DFT results

According to rev-vdW-DF2, the band of the Ge-S stretch of SH bonded to Ge (2 modes per cell) at the reacting site before the step S-H* + SiMe3(NMe2) → S-SiMe3* + HNMe2 on Ge(100)-(2×1), with one SH and one H on each dimer, and every SH on the same side of the row (1.3 nm² cell) has an avg. bond length (stretching bonds) of 2.276 Å.

At the HSE06 (partly with r2SCAN force constants) + T-matrix level, substitutional Ta on the C site in 4H-SiC (4H polytype, quasi-cubic (k) C site, charge +2, 1 unpaired electron, Ta relaxed off the site) (remark: not checked against measurements; the defect's scattering is probably a little low; a charged defect's resonance can depend on the cell's size; leaves out scattering by the defect's spin or reorientation; from a small supercell, whose images affect the defect strongly) shows a lowest resonant phonon-scattering frequency, sharp or broad, from the scattering phase shifts of 3.1 THz.

At the harmonic transition-state theory on RPBE//rev-vdW-DF2 level, the reaction Hf(N(CH3)2)4(NH2)* → Hf(N(CH3)2)4(NH)* + H* on Hf/N-terminated HfN(100) shows a base-10 logarithm of the forward reaction rate constant in s⁻¹ at 200 °C of 1.6, a base-10 logarithm of the forward reaction rate constant in s⁻¹ at 300 °C of 3.6, a base-10 logarithm of the forward reaction rate constant in s⁻¹ at 400 °C of 5.0 and a log10 of the reverse rate constant in s⁻¹ at 300 °C, per site at unit coverages of -4.7.

According to r2SCAN+rVV10//rev-vdW-DF2, CH3CH(CH3)OH adsorbed on Si/Ti-terminated Ti5Si3(0001) (remark: the same calculation in rev-vdW-DF2 missed its lab check on binding energies; run without spin, with rev-vdW-DF2's change with spin added; the program warned about an electronic state) has a harmonic Gibbs free energy of adsorption at 10 Pa and 200 °C of -0.08 eV, a harmonic Gibbs free energy of adsorption at 10 Pa and 300 °C of 0.17 eV and a harmonic Gibbs free energy of adsorption at 10 Pa and 400 °C of 0.41 eV.

According to rev-vdW-DF2, Al/Rh-terminated RhAl(110) with one Rh atom 2.3 Å below the surface replaced by H (H sits at the side of the vacancy, whose formation is included) (remark: this method missed its lab check on pure metals) has a ΔE_sub for H replacing Rh, gas-phase ½ H2 and solid Rh references of 2.32 eV and an E_seg (vs. equivalent site 4.3 Å deep, negative when this site is preferred) of -0.38 eV.

At the LAK on r2SCAN geometries level, BAs (space group F-43m) doped with C to 2.3×10²¹ cm⁻³ (6.25% substitution of B) (periodic array of neutral dopants, at the undoped r2SCAN lattice, no spin-orbit coupling) (remark: not checked against measurements) shows a change in energy on doping of the lowest level arising from the conduction band edge splitting of -0.233 eV, an unfolded spectral weight of the lowest component of the split conduction band minimum of 84 %, a change in energy on doping of the second-lowest level arising from the conduction band edge splitting of 0.616 eV and a Bloch spectral weight of the next-to-lowest level of the split CB edge of 14 %.

According to LAK with a full core hole on r2SCAN geometries, an O atom (neighbours Ga at 1.85 Å (which has 4 O), In at 2.10 Å (5 O), In at 2.19 Å (5 O), In at 2.64 Å (6 O)) in In-Ga-O in the amorphous phase (In:Ga at. ratio 3:1) (defect-free, quenched sample 6, 1 eV broadening, energy scale calibrated to ZnO's measured peak) (remark: such values missed their lab check; a learned potential made the glass) has an O K-edge absorption threshold (taken at a cross-section of 0.25 Mb) of 531.97 eV, a centroid energy of the O K-edge absorption spectrum between 528 and 548 eV of 538.24 eV, a 1st peak energy in O K-XANES (of 3 peaks) of 534.4 eV, a photon energy of O K-edge absorption peak 2 of 3 of 538.3 eV and a hν at O K-edge XAS peak 3 of 3 of 542.5 eV.

At the HSE06 on r2SCAN geometries level, a Zn atom (bonded to 4 O; 2.82 Å from the defect) at an O vacancy holding one H (charge -1; as H on metal; the missing O was bonded to 3 In; nearest metals In at 2.1 Å, In at 2.2 Å, In at 2.3 Å, Zn at 3.1 Å and Zn at 3.2 Å) in In-Zn-O in the amorphous phase (In:Zn at. ratio 1:1) (remark: such values missed their lab check; a learned potential made the glass; it may ionize in a larger cell; metals trap two of the electrons, and in HSE06 such forms are almost never as stable as charge +1) shows a ⁶⁷Zn quadrupole coupling constant (C_Q) of 22.1 MHz.

According to r2SCAN, vacancy-assisted Nb migration in intermetallic CuAl2 in I4/mcm (on Al's site, paired with a vacancy of Al) (remark: this method missed its lab check) has a Q at fixed vacancy concentration of 0.80 eV.

At the r2SCAN level, an O atom (bonded to 1 In, 1 Ga and 2 Zn; 3.63 Å from the defect) at an O vacancy (charge 0; the missing O was bonded to 1 In and 3 Zn; nearest metals In at 1.4 Å, Zn at 1.9 Å, Zn at 2.0 Å, Zn at 2.2 Å and Zn at 3.2 Å) in amorphous multicomponent oxide with In, Ga and Zn cations in a mole ratio of 2:1:3 (remark: such values missed their lab check; a learned potential made the glass) shows a ¹⁷O quadrupolar coupling constant C_Q of -2.22 MHz and a quadrupole asymmetry parameter η of 0.62.

According to RPBE, a single Al adatom on bare CoSi2(111), ending in a Si-Co-Si trilayer (remark: the same calculation in r2SCAN+rVV10 missed its lab check on metal adatoms) has an E_ads (vs. isolated atom, negative = bound) of -3.814 eV.

According to DD-PBE0 on HSE06 geometries, a complex of substitutional Hf on the Si site and substitutional S on the O site in alpha-quartz SiO2 (charge +1, spin 1/2, about C1 symmetry) has a total spin population on the Hf atoms of -0.01 electrons, a total spin population on the O atoms of 0.11 electrons, a total spin population on the S atoms of 0.89 electrons and a total spin population on the Si atoms of 0.01 electrons.

At the r2SCAN+rVV10 level, the reaction O-InMe(dmp)* + H2O → O-In(OH)(dmp)* + CH4 (co-reactant's ligand exchange; following O-H* + InMe2(dmp) → O-InMe(dmp)* + CH4; the grafted In is bonded to two OH of the surface; dmp = 3-dimethylaminopropyl) on hydroxylated β-Ga2O3(010), with 5.8 terminal OH and 5.8 bridging OH per nm² (1.37 nm² cell) (remark: not checked against measurements) shows an E_ads before reaction (negative = bound) of -0.91 eV, an E_rxn (separated products vs. separated reactants) of -0.83 eV, a reaction energy at the most stable site found, from separated reactants to separated products of -1.91 eV, a product-complex energy relative to the separated reactants (products adsorbed, not yet desorbed) of -1.05 eV and a product desorption energy of 0.22 eV.

At the rev-vdW-DF2 level, the reaction 1/2 [RhCl(PF3)2]2(g) + 1/4 CH3OH(g) → Rh(s) + 2 PF3(g) + 1/4 CO(g) + HCl(g) (remark: this method missed its lab check, putting depositions too far uphill) shows an electronic energy of reaction of 1.45 eV, a Gibbs free energy change at 200 °C for gaseous reactants and products each at 1 bar of -0.65 eV, a Gibbs free energy change at 300 °C for gaseous reactants and products each at 1 bar of -1.04 eV and a Gibbs free energy change at 400 °C for gaseous reactants and products each at 1 bar of -1.41 eV.

According to r2SCAN, Mg migration by the vacancy mechanism in ZrB2 in P6/mmm (on Zr's site, paired with a vacancy of Zr) has a Bader charge on Mg in the most stable configuration of 1.68 e, a magnetic moment of Mg in the lowest-energy state of 0 Bohr magnetons, a defect relaxation volume in the ground state of -5.3 Å^3, a minimum Mg-B distance in the ground state of 2.50 Å and a minimum Mg-Zr distance in the ground state of 3.15 Å.

According to HISS, the N_O defect in a-Ga-Zn-O (Ga/Zn = 5/1) (at an O site originally bonded to Ga at 1.81 Å, Ga at 1.92 Å, Zn at 2.02 Å, Fermi level at the conduction band minimum, against ½N2 and ½O2) (remark: a learned potential made the glass; not checked against measurements, and a related check on crystals missed; one site in one model) has a ΔEf (charge +1) of 6.68 eV and a ΔEf (charge -1) of 2.56 eV.